Simulation summary

Fe2Ir [Cmcm] by HSE (remark: not the ground state; doubtful) => magnetic moment 2.29 Bohr magnetons per atom
Heusler MnPd2Sn(110), 8.9 Å film by r²SCAN => magnetic moment 1.15 Bohr magnetons per atom
LiVTiSe4(010) [Cm], 8.7 Å film by r²SCAN (remark: doubtful) => magnetic moment 0.17 Bohr magnetons per atom
Cs2MnBr6 [Fm-3m], (111) surface, 12.2 Å film by PBEsol+U => magnetic moment 0.33 Bohr magnetons per atom